First-principles data

formula  symmetry  case  functional  remark  result
NaGaTe2  I-42d  Bi on the Te site, substitution level 1/16  DFT-r2SCAN  -  lattice constant a 7.227 angstrom; cell parameter along the c axis 10.32 angstrom; average nearest-neighbor distance at the 2-coordinate dopant site 2.719 angstrom; relative variation of the volume per atom -0.151 %
CsHIF7  P-1  (010) face, 15.5 Å thin film  r2SCAN+SOC  doubtful: it includes the strain energy of another functional's geometry  specific surface energy 0.17 J m⁻²